amorphous InGaZnO4 of low density (5.24 g/cm³), O atom (bonded to 3 In and 1 Zn; 3.33 Å from the defect) at an O vacancy (charge 0; the missing O was bonded to 2 In and 1 Ga; nearest metals In at 2.4 Å, In at 2.5 Å, Ga at 3.1 Å, Ga at 3.4 Å and In at 3.5 Å)
functional: r2SCAN
remark: not checked against measurements; a learned potential made the glass; with the core hole its sign may differ
initial-state O 1s binding-energy shift (relative to its element's mean in the defect-free film): 0.59 eV
initial-state O 1s binding-energy shift (relative to the same atom without the defect): 0.13 eV